Computed values

Co2TaTe2 (space group Pnma) by r2SCAN+rVV10 → charge-current spin polarization P<sub>j</sub> (majority spin positive) 0.0 %, root-mean-square band velocity at E<sub>F</sub> 4.38 10⁵ m/s, lowest Drude plasma frequency in any crystal direction 0.35 eV, ρ × λ 23.9 10⁻¹⁶ Ω m², resistivity times electron mean free path along the axis where the product is smallest 12.7 10⁻¹⁶ Ω m², intraband plasma frequency maximised over crystal directions 4.65 eV
ZrSb (zirconium antimonide) (space group No. 63) by r2SCAN+rVV10 → charge-current spin polarization P<sub>j</sub> (majority spin positive) 0.0 %, root-mean-square band velocity at E<sub>F</sub> 2.39 10⁵ m/s, lowest Drude plasma frequency in any crystal direction 1.96 eV, ρ × λ 30.9 10⁻¹⁶ Ω m², resistivity times electron mean free path along the axis where the product is smallest 29.7 10⁻¹⁶ Ω m², highest ρλ among the transport axes 33.2 10⁻¹⁶ Ω m²
Ta<sub>4</sub>NiGa intermetallic (space group No. 124) by r2SCAN → charge-current spin polarization P<sub>j</sub> (majority spin positive) 0.0 %, lowest Drude plasma frequency in any crystal direction 2.11 eV, intraband plasma frequency maximised over crystal directions 3.04 eV, ρ × λ 25.2 10⁻¹⁶ Ω m², resistivity times electron mean free path along the axis where the product is smallest 17.7 10⁻¹⁶ Ω m², highest ρλ among the transport axes 31.9 10⁻¹⁶ Ω m²
ZrIrSn intermetallic (space group No. 189) by r2SCAN+rVV10 → charge-current spin polarization P<sub>j</sub> (majority spin positive) 0.0 %, root-mean-square band velocity at E<sub>F</sub> 6.46 10⁵ m/s, lowest Drude plasma frequency in any crystal direction 0.83 eV, ρ × λ 39.6 10⁻¹⁶ Ω m², resistivity times electron mean free path along the axis where the product is smallest 14.2 10⁻¹⁶ Ω m², highest ρλ among the transport axes 372.3 10⁻¹⁶ Ω m²
YGaI (space group P-3m1) by r2SCAN+rVV10 → charge-current spin polarization P<sub>j</sub> (majority spin positive) 0.0 %, root-mean-square band velocity at E<sub>F</sub> 2.80 10⁵ m/s, lowest Drude plasma frequency in any crystal direction 0.71 eV, ρ × λ 93.2 10⁻¹⁶ Ω m², resistivity times electron mean free path along the axis where the product is smallest 71.6 10⁻¹⁶ Ω m², highest ρλ among the transport axes 234.8 10⁻¹⁶ Ω m²
CsTi2Cu2As3 (space group P-4m2) by r2SCAN → charge-current spin polarization P<sub>j</sub> (majority spin positive) 1 %, lowest Drude plasma frequency in any crystal direction 0.56 eV, intraband plasma frequency maximised over crystal directions 2.40 eV, ρ × λ 33.8 10⁻¹⁶ Ω m², resistivity times electron mean free path along the axis where the product is smallest 23.4 10⁻¹⁶ Ω m², highest ρλ among the transport axes 323.5 10⁻¹⁶ Ω m²
CsPd<sub>5</sub>PbS<sub>2</sub> (cesium palladium lead sulfide) (space group No. 123) by PBEsol → charge-current spin polarization P<sub>j</sub> (majority spin positive) 0.0 %, ħω_p,max − ħω_p,min 2.56 eV
Hf<sub>6</sub>CoAl<sub>2</sub> intermetallic (space group No. 189) by r2SCAN → charge-current spin polarization P<sub>j</sub> (majority spin positive) 0.0 %, lowest Drude plasma frequency in any crystal direction 1.98 eV, intraband plasma frequency maximised over crystal directions 5.57 eV, ρ × λ 13.3 10⁻¹⁶ Ω m², resistivity times electron mean free path along the axis where the product is smallest 6.4 10⁻¹⁶ Ω m², highest ρλ among the transport axes 28.8 10⁻¹⁶ Ω m²
Mg<sub>2</sub>Ga<sub>5</sub> intermetallic (space group No. 139) by r2SCAN → charge-current spin polarization P<sub>j</sub> (majority spin positive) 0.0 %, lowest Drude plasma frequency in any crystal direction 3.77 eV, intraband plasma frequency maximised over crystal directions 5.36 eV, ρ × λ 20.1 10⁻¹⁶ Ω m², resistivity times electron mean free path along the axis where the product is smallest 17.1 10⁻¹⁶ Ω m², highest ρλ among the transport axes 30.4 10⁻¹⁶ Ω m²
SrAg<sub>2</sub> intermetallic (space group No. 74) by r2SCAN+rVV10 → charge-current spin polarization P<sub>j</sub> (majority spin positive) 0.0 %, root-mean-square band velocity at E<sub>F</sub> 7.64 10⁵ m/s, lowest Drude plasma frequency in any crystal direction 4.11 eV, ρ × λ 18.9 10⁻¹⁶ Ω m², resistivity times electron mean free path along the axis where the product is smallest 15.9 10⁻¹⁶ Ω m², highest ρλ among the transport axes 22.8 10⁻¹⁶ Ω m²
Sc<sub>4</sub>Sn<sub>3</sub> intermetallic (space group No. 220) by r2SCAN → charge-current spin polarization P<sub>j</sub> (majority spin positive) 0.0 %, lowest Drude plasma frequency in any crystal direction 0.70 eV, intraband plasma frequency maximised over crystal directions 0.70 eV, ρ × λ 221.7 10⁻¹⁶ Ω m², resistivity times electron mean free path along the axis where the product is smallest 221.7 10⁻¹⁶ Ω m², highest ρλ among the transport axes 221.7 10⁻¹⁶ Ω m²
YZn12 (space group I4/mmm) by r2SCAN+rVV10 → charge-current spin polarization P<sub>j</sub> (majority spin positive) 0.0 %, root-mean-square band velocity at E<sub>F</sub> 10.81 10⁵ m/s, lowest Drude plasma frequency in any crystal direction 5.14 eV, ρ × λ 15.9 10⁻¹⁶ Ω m², resistivity times electron mean free path along the axis where the product is smallest 11.0 10⁻¹⁶ Ω m², highest ρλ among the transport axes 20.4 10⁻¹⁶ Ω m²
BaSb3 (space group Pm-3m) by r2SCAN+rVV10 → charge-current spin polarization P<sub>j</sub> (majority spin positive) 0.0 %
YPtGe (yttrium platinum germanide) (space group No. 62) by r2SCAN → charge-current spin polarization P<sub>j</sub> (majority spin positive) 0.0 %, lowest Drude plasma frequency in any crystal direction 3.54 eV, intraband plasma frequency maximised over crystal directions 4.88 eV, ρ × λ 17.7 10⁻¹⁶ Ω m², resistivity times electron mean free path along the axis where the product is smallest 12.0 10⁻¹⁶ Ω m², highest ρλ among the transport axes 25.7 10⁻¹⁶ Ω m²
BaBi<sub>3</sub> intermetallic (space group No. 221) by r2SCAN → charge-current spin polarization P<sub>j</sub> (majority spin positive) 0.0 %, lowest Drude plasma frequency in any crystal direction 6.28 eV, intraband plasma frequency maximised over crystal directions 6.28 eV, ρ × λ 13.3 10⁻¹⁶ Ω m², resistivity times electron mean free path along the axis where the product is smallest 13.3 10⁻¹⁶ Ω m², highest ρλ among the transport axes 13.3 10⁻¹⁶ Ω m²
BaPd<sub>2</sub>Bi<sub>2</sub> intermetallic (space group No. 129) by r2SCAN → charge-current spin polarization P<sub>j</sub> (majority spin positive) 0.0 %, lowest Drude plasma frequency in any crystal direction 1.77 eV, intraband plasma frequency maximised over crystal directions 4.67 eV, ρ × λ 18.3 10⁻¹⁶ Ω m², resistivity times electron mean free path along the axis where the product is smallest 13.3 10⁻¹⁶ Ω m², highest ρλ among the transport axes 69.9 10⁻¹⁶ Ω m²
CsTaTe3 (space group P6_3/mmc, no. 194) by r2SCAN+rVV10 → charge-current spin polarization P<sub>j</sub> (majority spin positive) 0.0 %, root-mean-square band velocity at E<sub>F</sub> 1.90 10⁵ m/s, lowest Drude plasma frequency in any crystal direction 1.01 eV, ρ × λ 103.9 10⁻¹⁶ Ω m², resistivity times electron mean free path along the axis where the product is smallest 78.7 10⁻¹⁶ Ω m², highest ρλ among the transport axes 123.8 10⁻¹⁶ Ω m²